First-principles data

r2SCAN meta-GGA run on Cu3Ag (Pmmm) finished: ΔH_f = 0.1 eV/atom